compound  symmetry  method  remark  excess enthalpy over a mechanical mixture of I-4 CdIn2Se4 and I-4 CdIn2S4 [meV atom⁻¹]
In2CdSeS3  P1  rSCAN  doubtful: it includes the strain energy of another functional's geometry  1.718